Calculated properties

Task: estimate the hybrid DFT (HSE06) result for an Al atom (bonded to 5 O at 1.80 to 1.96 Å; 3.9 Å into the amorphous Al2O3 from the interface) in a stack of Si(001)–Al₂O₃ interface (remark: one small model of the interface).
Answer: q_Al (IAO, ground state) 1.35 e

Task: estimate the hybrid DFT (HSE06) result for an Al atom (bonded to 5 O at 1.79 to 1.91 Å; 5.5 Å into the amorphous Al2O3 from the interface) in a stack of overlayer of Al₂O₃ on (001)-oriented In₀.₅Ga₀.₅As terminated by cations (remark: one small model of the interface; the alloy is an ordered stand-in).
Answer: q_Al (IAO, ground state) 1.31 e